Simulation summary

La4Sb3O4 (space group #38), Sb-121 Mossbauer data by r²SCAN → average isomer shift relative to InSb -0.64 mm/s
IrSb3S6 (space group P21/m), 121Sb Mössbauer spectrum by r²SCAN+rVV10 → average isomer shift relative to InSb -5.73 mm/s